Simulation summary

* HfZr2TiN4 in P4/mmm, no. 123, neutral antisite Hf on the Ti sublattice, 32-atom cell: GGA-PBE average DOS within approximately ±0.4 eV of the Fermi level 0.353 states/eV per atom
* Tl2WCl6 in Fm-3m, no. 225, neutral H interstitial, 36-atom cell: DFT-LDA (remark: doubtful) average DOS within approximately ±0.4 eV of the Fermi level 0.683 states/eV per atom